DFT results

Na2SrSiO4 in I-42m by HSE06 → electron band mass 0.43 m_0
La2AgAuO6 in Pm by vdW-DF3-opt2 (remark: doubtful) → electron band mass 3.25 m_0
SrPtSO6 in P312 by r2SCAN (remark: doubtful) → electron band mass 4.10 m_0
KNaMg2As2 in P4mm by r2SCAN → electron band mass 0.17 m_0
ScGe2SbSe2S3 in Cm by optPBE-vdW → electron band mass 0.43 m_0
CaZrH6 in Fm-3m by HSE06 → electron band mass 1.16 m_0
KTlS in P3m1 by LDA → electron band mass 0.26 m_0
Li2CuVS3Se in Cm by PBEsol → electron band mass 1.93 m_0
SrHfV2O8 in C2/m by vdW-DF2 → electron band mass 1.29 m_0
Mg2GeSiSb4 in I-4 by AK13 → electron band mass 0.35 m_0
Ag2GeTe3 in Cmc2_1 by HSE06 → electron band mass 0.09 m_0
Mg3Te2S in Cm by rVV10 → electron band mass 0.22 m_0
SrInP in P3m1 by r2SCAN → electron band mass 0.32 m_0
BaGa2B2O7 in R32 by r2SCAN → electron band mass 0.56 m_0
Mg6ZnO7 in Immm by r2SCAN → electron band mass 0.39 m_0
Mg2SiGeAs4 in I-4 by LDA → electron band mass 0.50 m_0